Q: What does PET-OMAD-S (machine-learned potential) give for Ga7N3SbAs3 [No. 146]?
A: The B0 is 93 GPa.

Q: What does PBEsol give for Bi4AuAg3Sr4 [No. 215]?
A: The B0 is 46 GPa.

Task: estimate the PBEsol result for La6C2BiSb [No. 225].
Answer: B0 68 GPa

Q: What does MACE-MPA-0 (machine-learned potential) give for Cu7Au6 [No. 166]?
A: The B0 is 123 GPa.

Task: estimate the rigid-ion Morse (force field) result for MgZn3Ge2Si2O12 [P1].
Answer: B0 63 GPa

Q: What does PET-OMat-S (machine-learned potential) give for CaPd4Sn2 [I4/mcm]?
A: The B0 is 99 GPa.

Task: estimate the PET-MAD-S 1.6 (machine-learned potential) result for Ca3Ga4Si2 [C2/m].
Answer: B0 59 GPa

Q: What does PBEsol give for BiMgBaH [No. 156]?
A: The B0 is 33 GPa.

Q: What does PET-OMat-S (machine-learned potential) give for ordered Ba2.5Sr0.5Pd2Cd2 [No. 12]?
A: The B0 is 28 GPa.

Q: What does PBEsol give for Zn4P2BrCl [I-4]?
A: The B0 is 49 GPa.

Q: What does r²SCAN give for CdRe3Ge2 [No. 191]?
A: The B0 is 197 GPa.

Q: What does HSE06 give for Zr6CO2 [No. 162]?
A: The B0 is 171 GPa.

Task: estimate the MACE-MPA-0 (machine-learned potential) result for HfNb2C3 [P-3m1].
Answer: B0 310 GPa

Q: What does PBEsol give for Au4Ta [No. 139] (remark: doubtful: it relaxed to a cell whose proportions differ from the given one's by over 8%)?
A: The B0 is 186 GPa.

Q: What does PET-MAD-S 1.6 (machine-learned potential) give for ordered RbBe4As2.5P0.5 [No. 10]?
A: The B0 is 58 GPa.

Q: What does PBEsol give for Al2Ta4CN [No. 164]?
A: The B0 is 214 GPa.

Task: estimate the MACE-MPA-0 (machine-learned potential) result for Ru2WSi [No. 123].
Answer: B0 297 GPa

Task: estimate the MACE-MPA-0 (machine-learned potential) result for ordered PbS0.6Te0.4 [No. 166].
Answer: B0 43 GPa

Task: estimate the SevenNet-l3i5 (machine-learned potential) result for Sb4As2Se3 [C2/m] (remark: doubtful: it relaxed to a cell whose proportions differ from the given one's by over 8%).
Answer: B0 18 GPa

Task: estimate the PBEsol result for BaLi4As2 [No. 166].
Answer: B0 38 GPa

Task: estimate the PBEsol result for Al3TiZr2 [No. 194].
Answer: B0 115 GPa

Task: estimate the PBEsol result for AlCuSeTe [No. 24].
Answer: B0 64 GPa

Task: estimate the MACE-MPA-0 (machine-learned potential) result for CrNb5 [No. 65].
Answer: B0 186 GPa

Q: What does PET-MAD-S 1.6 (machine-learned potential) give for Rh3HfGe2 [No. 194]?
A: The B0 is 181 GPa.